Calculated properties

fluorine adatom on the bare monoclinic HfO2 (001) facet, coverage 0.95 per nm² by RPBE-D3//r²SCAN+rVV10 (remark: not checked against measurements; the surface is metastable, as it has a lower form; a bond of the surface opens) → E_ads (negative for stable adsorption) -3.27 eV, energy of adsorption from half an isolated F2 molecule -2.29 eV
SiH3Cl/fluorinated α-Al2O3(0001) (15.3 bridging F nm⁻²), coverage 0.73 per nm², intact by HSE06-D3//r²SCAN+rVV10 (remark: not checked against measurements) → E_ads (negative for stable adsorption) -0.31 eV
cyclo-[CH2CH2CH2CH2CHCH] on Al-terminated RuAl(100) by r²SCAN+rVV10//rev-vdW-DF2 (remark: the same calculation in rev-vdW-DF2 missed its lab check) → adsorption energy (negative values indicate binding) -0.68 eV, energy of formation from CH4(g) and H2(g) 5.23 eV
CH3NC(CH3)NCH2 adsorbed on Sc/Si-terminated ScSi(010) (axes c < a < b) by RPBE//rev-vdW-DF2 (remark: the same calculation in rev-vdW-DF2 missed its lab check; the program warned about an electronic state) → adsorption energy (negative values indicate binding) -2.19 eV, formation energy (gas-phase references: CH4, NH3, H2) 4.60 eV
SiH2(NHtBu)2 adsorbed on bare Si(100), with buckled dimers (p(2×2)), coverage 0.42 per nm², intact by r²SCAN+rVV10 (remark: this method missed its lab check; at best metastable, as a reacted form is lower in r2SCAN+rVV10) → E_ads (negative for stable adsorption) -1.87 eV
EtI adsorbed on amorphous SiO2 with 2.1 OSiMe3 and 2.1 OH per nm², coverage 0.69 per nm², intact by HSE06-D3//r²SCAN+rVV10 (remark: not checked against measurements; distant slab atoms move, so it may depend on the cell's size; one small patch, and a learned potential made the glass; the surface is metastable, as it has a lower form) → E_ads (negative for stable adsorption) -0.57 eV
NH3 on Cl-terminated Si0.5Ge0.5(100)-(2×1), with one Cl per dimer atom, coverage 0.82 per nm², intact by r²SCAN+rVV10 (remark: not checked against measurements; one random arrangement of the alloy) → E_ads (negative for stable adsorption) -0.53 eV
AlMe3 adsorbed on fluorinated bixbyite Y2O3(111), with 3.1 bridging F per nm², coverage 0.52 per nm², intact by RPA+rSE@PBEsol//r²SCAN+rVV10 (remark: not checked against measurements; counts from the monomer, though the vapour can be largely dimers) → E_ads (negative for stable adsorption) -2.43 eV
CH3NC(CH3)NCH2 adsorbed on Ni/Si-terminated NiSi(111) by rev-vdW-DF2 (remark: this method missed its lab check) → adsorption energy (negative values indicate binding) -3.27 eV, formation energy (gas-phase references: CH4, NH3, H2) 2.87 eV
TiN(111) with a full layer of O in place of the next N layer, with adsorbed HfI4, coverage 1.08 per nm², intact by vdW-DF2 (remark: not checked against measurements; an idealized termination; at best metastable, as a reacted form is lower in r2SCAN+rVV10; a bond of the surface opens) → E_ads (negative for stable adsorption) -0.84 eV
adsorbed AlH2F on Al/Rh-terminated RhAl(110) by r²SCAN+rVV10//rev-vdW-DF2 (remark: the same calculation in rev-vdW-DF2 missed its lab check) → adsorption energy (negative values indicate binding) -3.59 eV, formation energy referenced to solid Al and gas-phase HF and H2 -3.91 eV
HN(CH3)2 adsorbed on Si-terminated ZrSi2(021) (axes c < a < b) by r²SCAN+rVV10//rev-vdW-DF2 (remark: the same calculation in rev-vdW-DF2 missed its lab check) → adsorption energy (negative values indicate binding) -1.20 eV, formation energy (gas-phase references: CH4, NH3, H2) 0.91 eV
O3 on the bare (111) surface of bixbyite In2O3, coverage 0.56 per nm², intact by rev-vdW-DF2//r²SCAN+rVV10 (remark: its spin isn't that in which it was relaxed; at best metastable, as a reacted form is lower in r2SCAN+rVV10) → E_ads (negative for stable adsorption) -0.63 eV
HF adsorbed at the bare (101) facet of anatase-phase TiO2, coverage 0.86 per nm², intact by RPA@PBEsol//r²SCAN+rVV10 (remark: not checked against measurements) → E_ads (negative for stable adsorption) -0.48 eV
C2H2 on Si-terminated Mo5Si3(110) by RPBE//rev-vdW-DF2 (remark: the same calculation in rev-vdW-DF2 missed its lab check) → adsorption energy (negative values indicate binding) -2.07 eV, energy of formation from CH4(g) and H2(g) 2.47 eV
Cr(CO)6 adsorbed on Ir(111), with a quarter layer of O in fcc hollows (2×2), coverage 0.98 per nm², intact by vdW-DF2 (remark: not checked against measurements; at best metastable, as a reacted form is lower in r2SCAN+rVV10) → E_ads (negative for stable adsorption) -0.51 eV
Ru(C6H6)(chd) adsorbed on Ru(0001) precovered with 7.5 O per nm², 1.59 nm² cell, chd: 1,3-cyclohexadiene by r²SCAN+rVV10//rev-vdW-DF2 (remark: the same calculation in rev-vdW-DF2 missed its lab check on clean surfaces) → adsorption energy (negative values indicate binding) -1.76 eV, change in adsorbate binding energy from the clean surface (positive = weakened, negative = strengthened) 0.38 eV
SiH2(NEt2)2 adsorbed on hydroxylated monoclinic ZrO2(-111), with 4.5 bridging OH per nm², coverage 0.75 per nm², intact by RPBE-D3//r²SCAN+rVV10 (remark: not checked against measurements; a bond of the surface opens) → E_ads (negative for stable adsorption) -1.49 eV
MoOBr3 adsorbed on the Si-terminated (10-11) surface of hexagonal MoSi2 by optB88-vdW//rev-vdW-DF2 (remark: the same calculation in rev-vdW-DF2 missed its lab check; the surface itself rearranges; some starts fell apart, so it may be short-lived) → adsorption energy (negative values indicate binding) -3.42 eV, formation energy w.r.t. Mo(s) + HBr(g) + H2O(g) + H2(g) -4.44 eV
SiMe2(NMe2)2 adsorbed on bare CoSi2(111), ending in a Si-Co-Si trilayer, coverage 0.91 per nm², intact by r²SCAN+rVV10 (remark: not checked against measurements) → E_ads (negative for stable adsorption) -1.29 eV
AlMe3 adsorbed on β-Si3N4(0001) with 6.0 F and 6.0 NH per nm², coverage 0.67 per nm², intact by r²SCAN+rVV10 (remark: not checked against measurements; counts from the monomer, though the vapour can be largely dimers; at best metastable, as a reacted form is lower in r2SCAN+rVV10) → E_ads (negative for stable adsorption) -0.73 eV
adsorbed SiH4 on Co/Si-terminated CoSi(100) by rev-vdW-DF2 (remark: this method missed its lab check) → adsorption energy (negative values indicate binding) -1.07 eV
C2H6 on Mo(110) bearing a (2×1) half layer of O at threefold sites, coverage 0.89 per nm², intact by rev-vdW-DF2 (remark: not checked against measurements) → E_ads (negative for stable adsorption) -0.27 eV
N2O on bare C54-phase TiSi2(001), coverage 0.64 per nm², intact by optB88-vdW (remark: not checked against measurements; the thin slab distorts; the surface is metastable, as it has a lower form; at best metastable, as a reacted form is lower in r2SCAN+rVV10) → E_ads (negative for stable adsorption) -2.92 eV